| formula | space group | theory | elastic constant C33 [GPa] | elastic constant C44 [GPa] | Poisson's ratio (Hill average) | longitudinal speed of sound in a polycrystal [km/s] | transverse speed of sound in a polycrystal [km/s] | elastic Debye temperature [K] |
|---|---|---|---|---|---|---|---|---|
| AlNb2W3 | P4/mmm | GGA-PBEsol | 417.9 | 76.94 | 0.331 | 5.163 | 2.595 | 343.1 |